| crystal | case | method | remark | result |
|---|---|---|---|---|
| cubic ZnS (F-43m) containing 1.6×10²¹ cm⁻³ substitutional Cl on S sites (6.25% site fraction) | periodic neutral impurities, r2SCAN lattice of the undoped host, spin-orbit coupling neglected | r²SCAN | not checked against measurements | number of free electrons per dopant atom 1 |
| gas-phase ligand-exchange reaction TiH2I2 + BH3 → TiH3I + BH2I | - | collision-limit rate theory on r²SCAN-D4//ωB97X-D3(BJ) | not checked against measurements; no saddle was found, and the real rate may be far lower; the pair may be trapped as a complex | log10 of an upper bound on the high-pressure-limit rate coefficient in cm³ molecule⁻¹ s⁻¹ at 100 °C -26.8; log10 of an upper bound on the high-pressure-limit rate coefficient in cm³ molecule⁻¹ s⁻¹ at 200 °C -22.9; log10 of an upper bound on the high-pressure-limit rate coefficient in cm³ molecule⁻¹ s⁻¹ at 300 °C -20.4; log10 of an upper bound on the high-pressure-limit rate coefficient in cm³ molecule⁻¹ s⁻¹ at 400 °C -18.6 |
| amorphous In-Ga oxide (In:Ga = 1:2) | Ga atom (neighbours O at 1.82, 1.84, 1.85 and 1.87 Å; nearest metal Ga at 3.01 Å; 2.05 Å from the defect) at an O vacancy (charge +2; the missing O was bonded to 1 In and 2 Ga; nearest metals Ga at 2.0 Å, Ga at 2.1 Å, In at 2.2 Å, Ga at 3.3 Å and Ga at 3.5 Å) | LAK ΔSCF on r²SCAN geometries | not checked against measurements; a learned potential made the glass; without the cell's charged background, about 0.2 eV higher per unit of positive charge | Ga 2p core-level binding energy shift relative to the Ga average in the defect-free film 0.47 eV |
| WCl5 adsorbed on the W(110)(2×1)-O surface with O in threefold hollows at 1/2 ML | molecular adsorption, coverage 0.88 nm⁻² | r²SCAN+rVV10 | partly dissociated, with a bond stretched by over 18%; at best metastable, as a reacted form is lower in r2SCAN+rVV10 | E_def,surf 0.44 eV; E_def(adsorbate) 2.44 eV; ΔE_int of the deformed adsorbate and slab -5.11 eV; Ec^nl contribution to E_ads -0.82 eV; ΔE_ZPE on adsorption 0.01 eV; highest harmonic wavenumber of the adsorbate 404 cm^-1 |
| bare β-Ga2O3(010) | ordered monolayer of the amine C18H39N (R-NH2 → RNH2*, R = octadecyl) | r²SCAN+rVV10 on rev-vdW-DF2 geometries | this kind of calculation missed its lab check; at one density or more, includes a rearrangement of the surface | grafting density giving the lowest per-molecule energy (of 1.46, 2.91 and 4.37) 1.46 molecules/nm² |
| reaction Ta((CH3)3CN)(N(CH3)2)2(NH3)* → Ta((CH3)3CN)(N(CH3)2)2(NH2)* + H* on N-terminated ε-TaN(10-11) | - | harmonic transition-state theory on optB88-vdW//rev-vdW-DF2 | the same calculation in rev-vdW-DF2 missed its lab check on barriers | log10 of the site-normalized backward rate constant in s⁻¹ at unit coverages, 300 °C -7.2 |
| cyclo-CH2CH2CH2CH2CH2CH2CH2CH2 adsorbed on Rh(100) | - | rev-vdW-DF2 | this method missed its lab check on binding energies | harmonic Gibbs free energy of adsorption at 10 Pa and 200 °C 0.30 eV; harmonic Gibbs free energy of adsorption at 10 Pa and 300 °C 0.55 eV; harmonic Gibbs free energy of adsorption at 10 Pa and 400 °C 0.80 eV |
| AlN(10-10) passivated with one NH2 group on every outermost Al and one H atom on every outermost N | band of the antisymmetric N-H stretch of NH2 bonded to Hf (2 modes per cell) at the reacting site before the step N-H* + N-Hf(NH2)3* → (N)2Hf(NH2)2* + NH3 (earlier: HfCl4 binds at N-H and loses Cl as HCl, then NH3 replaces the grafted group's Cl with NH2, releasing HCl (three times)), 0.9 nm² supercell | rev-vdW-DF2 | - | harmonic vibrational frequency (intensity-weighted average) 3467 cm^-1 |
| C_Si at the coincidence-site-lattice interface between Si-terminated NiSi2(111) and O-terminated α-quartz SiO2(0001) | 1 solute per 0.88 nm², 7:4 surface unit cell match, twist angle 19.1°, SiO2 strain 2.4% and 2.4% | RPBE | not checked against measurements; an idealized interface, with no sites tried inside the SiO2; the partner has distorted | segregation energy from its most stable form, off the lattice sites beside an empty Si site, in bulk NiSi2 (negative if bound) (most stable site) -2.04 eV |
| pristine RuAl(110) | ordered monolayer of the thiol C8H18S (R-SH → RS* + ½ H2, R = octyl), coverage 5.32 molecules nm⁻², 2 per surface cell | BEEF-vdW on rev-vdW-DF2 geometries | not checked against measurements; r2SCAN+rVV10's magnetism here may be an artefact | energy of reaction per attached molecule starting from the unfunctionalised substrate and the gas (negative if downhill) -2.08 eV; work function of the bare surface 4.91 eV |
| InAlP2 (P-4m2) with O on 6.25% of the P sites (1.4×10²¹ cm⁻³) | ordered alloy, periodic array of neutral dopants, at the undoped r2SCAN lattice, no spin-orbit coupling | TASK on r²SCAN geometries | not checked against measurements; other states lie between the host-like edges; the band edge that is followed isn't the host's outermost in this method | calculated dopant-induced band-gap change ΔEg between host-derived band edges 0.270 eV |
| Ru(acac)2(CO)2 adsorbed on Ru(10-15) precovered with 5.9 O per nm² | 1.69 nm² cell, acac: acetylacetonate | optB88-vdW//rev-vdW-DF2 | the same calculation in rev-vdW-DF2 missed its lab check on clean surfaces; the layer rearranges into a higher form than its reference, and a lower one may exist; an adsorbed state may be short-lived; the search may have missed a lower arrangement of the layer | E_ads − E_ads(clean surface), positive if weaker 1.38 eV |
| hydroxylated monoclinic HfO2(-111), with 2.3 terminal OH and 2.3 bridging OH per nm² | reaction OH* + MeOH → OMe* + H2O (surface group's replacement), 1.31 nm² cell | RPBE//r²SCAN+rVV10 | not checked against measurements; the barrier may be largely the molecule's release from another site | ΔE‡ relative to the adsorbed reactants 0.42 eV; ETS relative to the separated reactants -0.15 eV; Ea,rev (from adsorbed products) -0.04 eV; overall kinetic barrier (largest E_later − E_earlier over all pairs of states, counting desorption) 0.82 eV |
| reaction AlH(Me-amd)* → Al(Me-amd)* + H* on Al/Cu-terminated η2-CuAl(001) (axes b < c < a) | Me-amd: N,N'-dimethylacetamidinate | r²SCAN+rVV10//rev-vdW-DF2 | this method puts whole depositions too far uphill | ΔrE for separately adsorbed species 0.88 eV |
| transition state 3 of H3O⁺-promoted hydrolytic cleavage of the Si-O bond in the SiO2 model cluster SiF3-OSiH3, aqueous | 1 further explicit water, etchant at 1 mol/L, associative path; at this point: Si-O breaks | ωB97M-V/SMD//B3LYP-D4 | - | WBI of the Si–O bond to the leaving group 0.21; q_IAO(central Si) 2.10 e; IAO charge on the leaving O -0.85 e |
| reactant complex (RC) for the ligand-exchange reaction WH3Cl2 + BH3 → WH4Cl + BH2Cl in the gas phase | spin-1/2 state | PW6B95-D3(BJ)//ωB97X-D3(BJ) | not checked against measurements; a structure keeps a stray imaginary mode; strong spin-orbit coupling is left out | H − H(separated reactants) at 298 K -158.1 kJ/mol |